Simulation summary

Task: estimate the r2SCAN + one-dimensional multiphonon theory with HSE06 coupling result for In on Hf's site next to a vacancy of O in monoclinic HfO2 [P21/c] (on the O site with 3 Hf neighbours at a mean 2.08 Å, net spin 0 μB at charge +1 and 1 μB at charge 0) (remark: one charge is never the lowest (negative U); the host also self-traps holes; other routes probably dominate; such values missed their lab check badly, and real capture can be far faster).
Answer: direct NMP hole capture cross section, 300 K, charge state 0 1.2e-22 cm²

Q: What does HISS + one-dimensional multiphonon theory with HSE06 coupling give for an Al–vacancy defect pair (Al<sub>Zn</sub>–v<sub>O</sub>) in InGaZnO<sub>4</sub> [P2/m] (with an ordered cation distribution, O site with local environment 2 Ga + 2 Zn, mean neighbour distance 2.03 Å, net spin moment 1 μB when the charge is +2 and 0 μB when it is +1, in a metastable geometry when it is +2) (remark: one charge is never the lowest (negative U); the pair isn't bound at some charges; depends on where the coupling is taken; such values missed their lab check badly, and real capture can be far faster)?
A: The direct NMP hole capture cross section, 300 K, charge state +1 is 6.2e-20 cm².

Q: What does HSE06 + one-dimensional multiphonon theory give for C on Si's site next to interstitial H in 4H-SiC [P63mc] (on the hexagonal site of Si, net spin 0 μB at charge +1 and 1 μB at charge 0, in a metastable form at charge +1) (remark: other routes probably dominate; such values missed their lab check badly, and real capture can be far faster)?
A: The σ<sub>n</sub>(T = 300 K) for direct multiphonon capture of an electron at a defect of charge +1 is 8e-21 cm², the σ<sub>n</sub>(T = 150 K) for direct multiphonon capture of an electron at a defect of charge +1 is 1.1e-20 cm², the σ<sub>n</sub>(T = 450 K) for direct multiphonon capture of an electron at a defect of charge +1 is 1.1e-20 cm², the nonradiative electron capture coefficient at 300 K, direct multiphonon emission, for a center initially in charge state +1 is 1.6e-13 cm³/s, the local Arrhenius activation energy of the electron-capture cross-section σ<sub>n</sub> at about 300 K, trap charge +1 before capture is 0.01 eV and the direct NMP hole capture cross section, 300 K, charge state 0 is 6.4e-21 cm².

Task: estimate the DD-r2SCAN + one-dimensional multiphonon theory with HSE06 coupling result for interstitial Mn in diamond cubic Si [Fd-3m] (net spin 4 μB at charge +1 and 3 μB at charge 0) (remark: from an extrapolated curve; near or past the s-wave limit, so it only shows fast capture; such values missed their lab check badly, and real capture can be far faster).
Answer: σ<sub>n</sub>(T = 300 K) for direct multiphonon capture of an electron at a defect of charge +1 2.5e-15 cm²

Q: What does HSE06 + one-dimensional multiphonon theory give for an As-for-N substitution in beta-Si<sub>3</sub>N<sub>4</sub> [P6<sub>3</sub>/m] (N site, CN = 3 (Si), d<sub>avg</sub> = 1.74 Å, M = 1 μB (q = -1), 0 μB (q = -2), metastable at q = -1) (remark: one charge is never the lowest (negative U); depends on where the coupling is taken; such values missed their lab check badly, and real capture can be far faster)?
A: The σ<sub>n</sub>(T = 300 K) for direct multiphonon capture of an electron at a defect of charge -1 is 1e-19 cm², the σ<sub>n</sub>(T = 150 K) for direct multiphonon capture of an electron at a defect of charge -1 is 4.5e-21 cm², the σ<sub>n</sub>(T = 450 K) for direct multiphonon capture of an electron at a defect of charge -1 is 7.6e-19 cm², the nonradiative electron capture coefficient at 300 K, direct multiphonon emission, for a center initially in charge state -1 is 1.4e-12 cm³/s and the local Arrhenius activation energy of the electron-capture cross-section σ<sub>n</sub> at about 300 K, trap charge -1 before capture is 0.13 eV.

Q: What does r2SCAN + one-dimensional multiphonon theory with HSE06 coupling give for a Hf–vacancy defect pair (Hf<sub>Si</sub>–v<sub>O</sub>) in quartz (SiO<sub>2</sub>) [P3<sub>2</sub>21] (net spin moment: 1 μB for charge +1, 0 μB for charge 0) (remark: one charge is never the lowest (negative U); such values missed their lab check badly, and real capture can be far faster)?
A: The direct NMP hole capture cross section, 300 K, charge state 0 is 5.8e-16 cm².

Q: What does DD-r2SCAN + one-dimensional multiphonon theory with HSE06 coupling give for a vacancy of In in bixbyite In2O3 [Ia-3] (on the In site with 6 O neighbours at a mean 2.18 Å, net spin 1 μB at charge -2 and 0 μB at charge -3, in a metastable form at charge -2) (remark: one charge is never the lowest (negative U); the host also self-traps holes; from an extrapolated curve; other routes probably dominate; such values missed their lab check badly, and real capture can be far faster)?
A: The direct NMP hole capture cross section, 300 K, charge state -3 is 1.4e-17 cm².

Q: What does DD-r2SCAN + one-dimensional multiphonon theory with HSE06 coupling give for a vacancy–H defect pair (v<sub>O</sub>–H<sub>i</sub>) in ZnO (net magnetization 1 μB (q = +2), 0 μB (q = +1), metastable geometry for q = +1) (remark: one charge is never the lowest (negative U); the pair isn't bound at some charges; near or past the s-wave limit, so it only shows fast capture; such values missed their lab check badly, and real capture can be far faster)?
A: The σ<sub>n</sub>(T = 300 K) for direct multiphonon capture of an electron at a defect of charge +2 is 2.1e-14 cm².